Calculated properties

At the r2SCAN+U level, CeAgCsBr5 [C2/c] shows a nearest neighbours (Ag–Br) of 2.69 Å, a nearest neighbours (Ce–Br) of 2.92 Å and a nearest neighbours (Cs–Br) of 3.61 Å.

According to DFT (r2SCAN), FeCaOSe [Cmc2_1] has an electron mass (along c) of 2.0 m_e, an electron mass (along a) of 2.1 m_e and an electron mass (along b) of 4.8 m_e.

At the r2SCAN+rVV10 level, TiHSeBr [R3m] shows an energy above hull of 26 meV/atom, a cohesive energy of 3.90 eV/atom and a density of 5.13 g/cm³.

At the r2SCAN+U+rVV10 level, FeZnCs6O5 [Cm] shows a Neel temperature of 0.75 K, a mean field temperature of 1.8 K, a Curie Weiss temperature of -1.8 K, a magnon bandwidth of 0.23 meV and a fastest magnon speed of 0.19 km/s.